Calculations on cubic MgO2 (-1% biaxial strain in the (001) plane) with PBEsol yield a lowest optical phonon at the zone centre (negative if imaginary) of 215.4 cm⁻¹, a mean lattice thermal conductivity at 300 K of 36.58 W/(m K) and a mean lattice thermal conductivity at 300 K with a single isotope of each element of 38.59 W/(m K).
With HSE06, we obtain for TaNi (P4/mmm, No. 123) a lowest optical phonon at the zone centre (negative if imaginary) of 168.8 cm⁻¹.
Calculations on Pd5Hg (Cmmm, No. 65) (on the lattice of Pd5Zn) with PET-OMat-S (machine-learned potential) yield a lowest optical phonon at the zone centre (negative if imaginary) of 112.2 cm⁻¹.
Calculations on SrHfO3 (Cmcm, No. 63) (+1.5% biaxial strain in the (010) plane) with PBEsol yield a lowest optical phonon at the zone centre (negative if imaginary) of -86.48 cm⁻¹, a mean electronic relative permittivity of 4.473 and a long-wavelength refractive index (mean over directions) of 2.115.